Calculated properties

Compound, Symmetry, Method, CBM effective mass [m_e]
MnPa2S6, Pnnm, r2SCAN+rVV10, 10.00
Cu2SnSeS2, Cmc2_1, HSE06 + spin-orbit coupling, 0.13